crystal, functional, specific resistance [fΩ m²]
"a Σ3 twist (110) grain boundary in Cu with its tight atom taken out, in a 2-fold cell", "LDA (CP2K, on a learned potential's structure)", 0.1899
(11-24) ruthenium grain boundary (form 2) containing an interstitial sulfur impurity at position 2, "LDA (SIESTA, on a learned potential's structure, single-ζ)", 0.7017
Σ11(113) iridium grain boundary with hydrogen occupying interstice 1 and chlorine replacing the host atom at the tight site, "LDA (SIESTA, on a learned potential's structure, single-ζ)", 0.7314
(11-23) GB in Ru (model 2), "LDA (CP2K, on a learned potential's structure, mesh ang: 28, transmission mesh ang: 130)", 0.6457